the reactant complex of the gas-phase insertion WO2Cl2 + GeH2 → WO2(GeH2Cl)Cl, singlet by ωB97M-V//ωB97X-D3(BJ) (remark: not checked against measurements) -> enthalpy at 298 K relative to the separated reactants -90.9 kJ/mol
a-GaZnO (Ga:Zn = 1:1), Zn atom (neighbours O at 1.91, 1.94, 1.97 and 2.47 Å; nearest metal Ga at 2.80 Å; 2.73 Å from the defect) at an O vacancy (charge +2; the missing O was bonded to 2 Ga and 1 Zn; nearest metals Ga at 2.0 Å, Ga at 2.4 Å, Zn at 2.7 Å, Ga at 3.5 Å and Ga at 3.7 Å) by r²SCAN (remark: such values missed their lab check; a learned potential made the glass) -> quadrupole coupling C_Q of ⁶⁷Zn 38.4 MHz, field-gradient asymmetry η 0.47
β-Si₃N₄(0001) with mixed NH₂ (6.0 per nm²) and NH (6.0 per nm²) termination, reaction N-H* + Mn(iPr-amd)2 → N-Mn(iPr-amd)* + HiPr-amd (first ligand exchange; iPr-amd = N,N'-diisopropylacetamidinato), surface cell area 1.50 nm² by rev-vdW-DF2//r2SCAN+rVV10 (remark: not checked against measurements) -> adsorption energy before reaction (negative if bound) -0.70 eV, reaction energy (from the separated reactants to the separated products) 0.35 eV, reaction energy (from the separated reactants to the separated products, at the best site found) 0.15 eV, reaction energy (from the separated reactants to the adsorbed products, before desorption) -0.41 eV, desorption energy of the gaseous product 0.76 eV
HCOOH adsorbed on the Ir(111) surface precovered with 2.9 × 10^14 PF₃/cm², 1.03 nm² surface supercell by rev-vdW-DF2 (remark: this method missed its lab check on clean surfaces) -> adsorption energy (negative if bound) -0.76 eV, change in adsorption energy from the clean surface (positive if weaker) -0.02 eV
amorphous HfO2 with 6.7 OH per nm², then modified (added HCl: 5.0 per nm²), recoil ejection of HfCl2 from the surface, collective outward surface-normal kick of HfCl₂, 4 Hf-O and 1 Hf-Cl substrate bonds, Hf 1.85 Å below the highest atom, 1.19 nm² cell, 0 K by RPBE on r2SCAN geometries (remark: not checked against measurements; a learned potential made the glass) -> frozen-atom removal energy (to take neutral HfCl2 far away with every atom frozen) 13.49 eV
barium-doped Hf₀.₅Zr₀.₅O₂ in the polar Pca2_1 phase, Ba on 3.12% of cation sites with compensating V_O on 1.56% of O sites, uniform cation-plane-crossing switching path through Pbcm (oxygen crosses), (111) film, ε_biax = -2%, one quasirandom Zr₁₆Hf₁₅BaO₆₃ cell by LDA (remark: the same calculation in r2SCAN+rVV10 missed its lab check; real films switch at far lower fields) -> intrinsic coercive field from the path's steepest slope (forward) 17.1 MV/cm, intrinsic coercive field from the path's steepest slope (backward) 20.2 MV/cm
Sc-doped GaN (P63mc, 2.78% of Ga sites substituted, 1.2×10²¹ cm⁻³), periodically repeated neutral dopants, lattice constants fixed at the undoped r2SCAN values, no SOC by HSE06 on r2SCAN geometries (remark: this method missed its lab check) -> computed change in the band gap on doping (between the host-like band edges) 0.106 eV
slab of W(110) with preadsorbed O (0.50 ML, 2×1 pattern, threefold hollow positions) and 3.5 Cl atoms subsequently adsorbed per nm², surface unit cell of 1.13 nm² by r2SCAN+rVV10 (remark: from a provisional projection) -> mean ICOHP of the intact back bonds to O, W before the modification (surface W bonded to 1 Cl of the added atoms) -2.70 eV, mean ICOHP of the intact back bonds to O, W after the modification (surface W bonded to 1 Cl of the added atoms) -2.61 eV
ZrN(100) slab, initially bare, with Cl surface coverage of 9.5 atoms per square nanometre, removal of one surface atom as ZrCl(g), surface unit cell of 0.84 nm² by r2SCAN+rVV10 (remark: not checked against measurements; an upper bound) -> removal energy (at the easiest site found, with any ligands taken from the surface) 7.74 eV
WN in Pm3̄m, Ir interstitial by optB86b-vdW on r2SCAN geometries (remark: not checked against measurements; it pushes an atom of W off its site) -> solution energy (against bulk Ir) 2.71 eV
α-quartz SiO₂ in P3₂21, C substitutional on O neighboring a Li interstitial, charge 0, spin 1/2, about C1 symmetry, nucleus: O with 2 Si at 1.61 to 1.62 Å, 2.81 Å from the atom with the most spin by PBEsol on HSE06 geometries -> isotropic ¹⁷O hyperfine coupling a -8.86 MHz, axial ¹⁷O hyperfine coupling b (A∥ = a + 2b) -4.83 MHz, quadrupole coupling eQVzz/h of ¹⁷O -4.88 MHz, net spin on the atom (in its Voronoi cell) 0.030 electrons
amorphous Ta₂O₅ surface with OH at an areal density of 4.7 nm⁻², N atom (in C9H24N3Zr; bonded to 2 C and Zr; N-C 1.45 Å, N-Zr 2.03 Å; one of 2 alike) of the adsorbed product of the step O-H* + Zr(NEtMe)4 → O-Zr(NEtMe)3* + HNEtMe, at a coverage of 0.79/nm² by HSE06 ΔSCF on r2SCAN+rVV10 geometries (remark: not checked against measurements; one small patch, and a learned potential made the glass; the surface is metastable, as it has a lower form; the product may have lower forms) -> core-level N 1s binding-energy shift (relative to N bonded to 2 C and Zr in gaseous Zr(NEtMe)4) -0.32 eV
LaF₃(0001) surface, ligand transfer F* + Al(CH3)2(OCH3) → OCH3* + AlF(CH3)2, which hands OCH3 to a top La atom (originally bonded to 9 F), surface unit cell of 1.33 nm² by r2SCAN+rVV10 (remark: this method missed its lab check on barriers; a higher saddle may lie on the way; a lower path may exist; other bonds change too) -> activation barrier (from the adsorbed state) 1.27 eV, transition-state energy (relative to the separated reactants) -1.03 eV, reverse barrier (from the adsorbed products) 1.04 eV, overall barrier (largest rise from any state to a later one, desorption included) 2.25 eV
bare Co(0001) slab, surface Co atom (bonded to 9 Co, and to S of the adsorbate; 0.1 Å above the adsorbate-free surface's top heavy atom; one of 2 alike) beside intact adsorbed PhSH, at a coverage of 1.19/nm² by r2SCAN+rVV10 (remark: at best metastable, as a reacted form is lower) -> shortest bond length Co-Co 2.40 Å, longest bond length Co-Co 2.54 Å, bond length Co-S (to the adsorbate) 2.23 Å
monoclinic ZrO2 in P21/c, W on Zr's site, charge 0, spin 1, about C1 symmetry, nucleus: O with 1 W at 2.15 Å and 3 Zr at 2.16 to 2.27 Å, 2.15 Å from the atom with the most spin by r2SCAN on HSE06 geometries (remark: in a test radical the isotropic part was over 25% off the all-electron value) -> isotropic ¹⁷O hyperfine coupling a -2.75 MHz, axial ¹⁷O hyperfine coupling b (A∥ = a + 2b) 1.92 MHz
bare Al(111) slab, C atom (in C4F4; bonded to F and 2 C; C-F 1.34 Å, C-C 1.35 to 1.48 Å) of reacted hexafluorobutadiene (split into 2 × F (on Al) and C4F4 (on Al)), at a coverage of 0.91/nm² by RPBE ΔSCF on r2SCAN+rVV10 geometries (remark: not checked against measurements; other products may be lower) -> core-level C 1s binding-energy shift (relative to C bonded to 2 C and F in gaseous C4F6, after adding the adsorbate-free surface's work function) -4.62 eV
amorphous indium gallium zinc oxide with an atomic ratio of In:Ga:Zn = 3:1:1, O atom (of a hydroxyl; neighbours In at 2.18 Å (which has 6 O), In at 2.21 Å (6 O), In at 2.44 Å (6 O); H at 0.994 Å; 0.99 Å from the defect) at interstitial H (charge +1; as a hydroxyl; nearest metals Zn at 2.2 Å, In at 2.4 Å, In at 2.6 Å, Ga at 2.6 Å and In at 2.9 Å) by r2SCAN with half a core hole (remark: such values missed their lab check; a learned potential made the glass) -> shift of the onset of the O K-edge absorption (relative to the same atom without the defect) 1.91 eV, shift of the centroid of the O K-edge absorption (relative to the same atom without the defect) 1.62 eV
Si₂H₆* → SiH₃SiH₂* + H* on the Ni-terminated (100) surface of δ-Ni₂Si (b < a < c setting) with 2.9 PF₃/nm² preadsorbed, 1.05 nm² surface supercell by harmonic transition-state theory on r2SCAN+rVV10//rev-vdW-DF2 (remark: the same calculation in rev-vdW-DF2 missed its lab check on clean surfaces' barriers; the layer rearranges into a higher form than its reference, and a lower one may exist; it may split as it lands) -> log10 of the forward rate constant in s⁻¹ (200 °C) 13.0, log10 of the forward rate constant in s⁻¹ (300 °C) 13.1, log10 of the forward rate constant in s⁻¹ (400 °C) 13.1
amorphous InGaZnO₄ surface with OH at an areal density of 6.9 nm⁻², C atom (in C6H15O3Ti; bonded to H, O and 2 C; one of 2 alike) of the adsorbed product of the step O-Ti(OiPr)3* + H2O → O-Ti(OH)(OiPr)2* + iPrOH (earlier: Ti(OiPr)4 binds at O-H and loses OiPr as iPrOH), at a coverage of 0.86/nm² by HSE06 ΔSCF on r2SCAN+rVV10 geometries (remark: its lab check passed, but had no case like this; one small patch, and a learned potential made the glass; the surface is metastable, as it has a lower form; the product may have lower forms) -> core-level C 1s binding energy (from the vacuum level of the adsorbate-free surface, calibrated to one measured line) 291.48 eV
Sn substituting for Au at the Σ7 (321)[1̄11] symmetric tilt grain boundary in fcc Au, GB coverage of one Sn atom per 0.32 nm², uniaxial strain along the GB normal at 0 K with no lateral strain, 44-site bicrystal supercell, shortest dimension 5.1 Å, 12 Å between GBs, zero strain at the solute-free bicrystal length, positive in tension by r²SCAN -> normal stress (at 0% strain) -1.5 GPa, normal stress (at 3% strain) 3.1 GPa, normal stress (at 6% strain) 6.2 GPa, normal stress (at 9% strain) 7.7 GPa, normal stress (at 9.75% strain) 8.0 GPa, normal stress (at 10.5% strain) 7.3 GPa
hydroxyl-covered MgO(111) with a starting bridging OH coverage of 13.1 nm⁻², after ligand exchange of 3.3 OH per nm² for F, reaction OH(surface) + 1/2 F2(g) → F(surface) + 1/2 O2(g) + 1/2 H2(g), surface unit cell of 0.92 nm² by RPBE//r2SCAN+rVV10 (remark: not checked against measurements) -> mean reaction energy (from zero up to this coverage) -1.35 eV
interstitially incorporated Co in amorphous MgSiO₃, defect charge +1, energetically preferred site of each cell, arithmetic mean over cells by r²SCAN (remark: this method missed its lab check; a learned potential made the glass) -> distance from Co to its nearest atom 1.87 Å
Mo2C in Pbcn, Mg migration by the vacancy mechanism, on Mo's site, paired with a vacancy of Mo, axes a < c < b by PBEsol on r2SCAN geometries (remark: not checked against measurements) -> solute-vacancy binding energy (positive if they attract) 0.25 eV
thermal RuAl ALD on RuAl(100) with Al termination (first precursor RuCl₄, second precursor Al(CH₃CH(CH₂)CH₃)3), doses: 10 Pa for 2 s then 100 Pa for 10 s, with 5 s purges by a mean-field microkinetic model on rev-vdW-DF2 (worse than guessing on published processes) (remark: this model missed its lab check; growth from the precursor alone may be false; by-products leave only because the model's crowding weakens their binding; the cycles deposit an excess of the co-reactant's metal, off the film's composition; the amount may depend on the film's assumed reach; the co-reactant alone keeps depositing its own metal) -> net Al growth per cycle (300 °C) 710000 atoms/nm², net Ru growth per cycle (300 °C) 11 atoms/nm²